{"formula": "amorphous InGaZnO4", "case": "O atom (bonded to 2 In and 2 Zn; 3.12 Å from the defect) at interstitial H (charge -1; as H on metal; nearest metals In at 1.8 Å, Zn at 2.0 Å, Ga at 2.9 Å, Ga at 3.0 Å and Ga at 3.2 Å)", "xc": "LAK on r2SCAN geometries", "remark": "such values missed their lab check; a learned potential made the glass; usually not the lowest form at this charge; includes a lasting rearrangement of the glass", "¹⁷O quadrupole coupling C_Q (eQV_zz/h) [MHz]": 1.25}